DFT results

Compound; Space group; System; Theory; Result
C16H6S6; C2/c, No. 15; at 6 GPa; r2SCAN+D3(BJ); "longest distance from S to its first shell of neighbours 1.733 Å; change in volume -18.31 %"
PbS3; P21/m, No. 11; at 3 GPa; r2SCAN+rVV10; "longest distance from S to its first shell of neighbours 2.899 Å; change in volume -10.53 %"
Cs2PdS2; Cmc21, No. 36; -2.4% biaxial strain in the (100) plane; hybrid DFT (HSE06); "longest distance from S to its first shell of neighbours 2.391 Å; strain normal to the (100) plane 0.822 %"
pentavanadium octasulfide; C2/m, No. 12; +1% biaxial strain in the (100) plane; DFT (r2SCAN); "longest distance from S to its first shell of neighbours 2.514 Å; strain normal to the (100) plane -0.482 %"
C6H4Br2O2S; Pc, No. 7; +1% biaxial strain in the (001) plane; r2SCAN+D3(BJ); "longest distance from S to its first shell of neighbours 1.725 Å; strain normal to the (001) plane -0.388 %"
ordered PbS0.2Se0.8; C2/m, No. 12; +1% biaxial strain in the (001) plane; hybrid DFT (HSE06); "longest distance from S to its first shell of neighbours 3.035 Å; strain normal to the (001) plane -0.666 %"
C16H10HgN4S4; C2, No. 5; -0.8% biaxial strain in the (001) plane; HSE06+D3; longest distance from S to its first shell of neighbours 1.722 Å
V2MoS8; Cmm2; at 1.5 GPa; r2SCAN+D3(BJ); "longest distance from S to its first shell of neighbours 2.377 Å; change in volume -5.687 %"
Te2O2SeS; Pm, No. 6; +1% biaxial strain in the (001) plane; HSE06+D3; longest distance from S to its first shell of neighbours 2.494 Å
sulfur; P-1, No. 2; at 0.5 GPa; r2SCAN+D3(BJ); "longest distance from S to its first shell of neighbours 2.053 Å; change in volume -3.984 %"
C18H14O2S2; P-1, No. 2; at 2 GPa; r2SCAN+D3(BJ); "longest distance from S to its first shell of neighbours 1.730 Å; change in volume -10.46 %"
copper germanium sulfide; Imm2, No. 44; at 10 GPa; DFT (r2SCAN); "longest distance from S to its first shell of neighbours 2.285 Å; change in volume -9.218 %"
NbSn3S2Se6; P2/m, No. 10; -0.5% uniaxial strain along [001]; r2SCAN+rVV10; "longest distance from S to its first shell of neighbours 2.611 Å; mean transverse strain 0.154 %"
Pb4SSe2Te; C2/m; +1.5% biaxial strain in the (001) plane; DFT (r2SCAN); "longest distance from S to its first shell of neighbours 3.081 Å; strain normal to the (001) plane -1.137 %"
Cu2CdSiS4; Pmn21, No. 31; +1.5% biaxial strain in the (010) plane; hybrid DFT (HSE06); "longest distance from S to its first shell of neighbours 2.590 Å; strain normal to the (010) plane -1.333 %"
C10H4Br2N4S4; P21/c, No. 14; at 4 GPa; r2SCAN+D3(BJ); "longest distance from S to its first shell of neighbours 1.722 Å; change in volume -16.14 %"
CsNaZnS2; C2/c, No. 15; +3% uniaxial strain along [100]; hybrid DFT (HSE06); "longest distance from S to its first shell of neighbours 2.419 Å; mean transverse strain -1.101 %"
AgCNS; C2/c; +3% uniaxial strain along [100]; DFT (r2SCAN); "longest distance from S to its first shell of neighbours 1.639 Å; mean transverse strain -1.143 %"
C6H4S4; P-1, No. 2; -; HSE06+D3; longest distance from S to its first shell of neighbours 1.749 Å
Li2CuSbS4; Pc, No. 7; +1% biaxial strain in the (001) plane; DFT (r2SCAN); "longest distance from S to its first shell of neighbours 2.482 Å; strain normal to the (001) plane -0.851 %"
TiCr2S6; C2/m, No. 12; -1.5% uniaxial strain along [010]; rVV10; "longest distance from S to its first shell of neighbours 2.445 Å; mean transverse strain 0.459 %"
PdS2Br6; P-1, No. 2; at 2 GPa; r2SCAN+rVV10; "longest distance from S to its first shell of neighbours 2.298 Å; change in volume -9.287 %"
C12H24N2S2; P-1, No. 2; at 1.5 GPa; r2SCAN+D3(BJ); "longest distance from S to its first shell of neighbours 1.668 Å; change in volume -9.196 %"
C3H20N4S10; Fmm2, No. 42; -; r2SCAN+D3(BJ); longest distance from S to its first shell of neighbours 1.727 Å